First-principles data

| Formula | Symmetry | Case | Method | Remark | Result |
|---|---|---|---|---|---|
| tungsten | - | Be substitutional | RPBE | the same calculation in PBEsol missed its lab check | principal value of the isotropic elastic dipole tensor, P (positive = expansive) -8.6 eV |
| niobium metal | - | Si substitutional | RPBE | the same calculation in PBEsol missed its lab check | principal value of the isotropic elastic dipole tensor, P (positive = expansive) -6.0 eV |
| gold | - | Pd substitutional | r²SCAN | the same calculation in PBEsol missed its lab check | principal value of the isotropic elastic dipole tensor, P (positive = expansive) -2.7 eV |
| fluorite-type CoSi2 | Fm-3m | As on Si's site | RPBE | not checked against measurements | principal value of the isotropic elastic dipole tensor, P (positive = expansive) 3.5 eV |
| iridium | - | Be substitutional | RPBE | the same calculation in PBEsol missed its lab check | principal value of the isotropic elastic dipole tensor, P (positive = expansive) -8.1 eV |
| zinc-blende InP | F-43m | interstitial Ge, in the lowest form on its migration path | r²SCAN | this method missed its lab check | principal value of the isotropic elastic dipole tensor, P, for q = +2 and EF = E_VBM (positive = expansive) 10.6 eV |
| B2 ruthenium aluminide | Pm-3m | Zn substituting for Al | RPBE | not checked against measurements | principal value of the isotropic elastic dipole tensor, P (positive = expansive) 0.7 eV |
| aluminum | - | Re substitutional | RPBE | the same calculation in PBEsol missed its lab check | principal value of the isotropic elastic dipole tensor, P (positive = expansive) -4.4 eV |
| germanium | - | W interstitial, minimum-energy geometry along the jump path | r²SCAN | a rival form or path lies close; this method missed its lab check | one third of the trace of the isotropic elastic dipole tensor, Tr(P)/3, in the 0 charge state (positive if the defect expands the lattice) 4.3 eV |
| B2 nickel monoaluminide | - | Au substituting for Al | RPBE | not checked against measurements | principal value of the isotropic elastic dipole tensor, P (positive = expansive) 4.8 eV |
| magnesia | - | F substituting for O, energetically preferred configuration in each charge state | HSE | not checked against measurements | principal value of the isotropic elastic dipole tensor, P, for q = +1 and EF = E_VBM (positive = expansive) 2.1 eV |
| diamond cubic Si | Fd-3m | Se on Si's site, in its lowest form at each charge | r²SCAN | - | principal value of the isotropic elastic dipole tensor, P, for q = +1 and EF = E_VBM (positive = expansive) 3.3 eV |